First-principles data

B₄NP₂As (space group #156); sX-LDA; computed band gap 0.51 eV
tetragonal zircon bismuth vanadium tetraoxide (space group #141), +1.5% [001] uniaxial strain; hybrid DFT (HSE06); computed band gap 3.83 eV